Simulation summary

Calculations on orthorhombic ZnPt9La2 (space group Cmmm, orthorhombic) with r2SCAN yield a ρ × λ (worst axis) of 21.8 ×10⁻¹⁶ Ω m². Calculations on tetragonal Ga5Mn2Nb (space group I4/mmm, tetragonal) with r2SCAN yield a ρ × λ (worst axis) of 22.2 ×10⁻¹⁶ Ω m² and a spin polarisation of the current of 10 %. With r2SCAN, we obtain for orthorhombic Au2Mg3Ca (space group Pmc2_1, orthorhombic) a ρ × λ (worst axis) of 16.6 ×10⁻¹⁶ Ω m². With r2SCAN, we obtain for tetragonal IrNb2Ti (space group P4_2/mmc, tetragonal) a ρ × λ (worst axis) of 16.2 ×10⁻¹⁶ Ω m². Calculations on ZrPd7 (space group I4/mmm) with r2SCAN yield a ρ × λ (worst axis) of 18.6 ×10⁻¹⁶ Ω m². Calculations on orthorhombic RhWB (space group Cmcm, orthorhombic) with r2SCAN yield a ρ × λ (worst axis) of 15.1 ×10⁻¹⁶ Ω m². With r2SCAN, we obtain for Ca2ScPt4Si3 (space group P-4m2) a ρ × λ (worst axis) of 31.9 ×10⁻¹⁶ Ω m². With r2SCAN, we obtain for Ti3CuGa2 (space group P4/mmm) a ρ × λ (worst axis) of 20.5 ×10⁻¹⁶ Ω m². With r2SCAN, we obtain for tetragonal Mo5WTa4 (space group P4/mmm, tetragonal) a ρ × λ (worst axis) of 10.1 ×10⁻¹⁶ Ω m². With r2SCAN, we obtain for Nb6Mo3Rh (space group P21/m) a ρ × λ (worst axis) of 13.8 ×10⁻¹⁶ Ω m². Calculations on tetragonal Ga4IrRu2 (space group I4/mmm, tetragonal) with r2SCAN yield a ρ × λ (worst axis) of 24.8 ×10⁻¹⁶ Ω m². Calculations on monoclinic Au3Pd6Te (space group P2_1/m, monoclinic) with r2SCAN yield a ρ × λ (worst axis) of 32.4 ×10⁻¹⁶ Ω m².